{"formula": "Cd3Zn2Se3Te2", "sg": "Cm", "xc": "r2SCAN", "ΔE_f [eV/atom]": -0.68}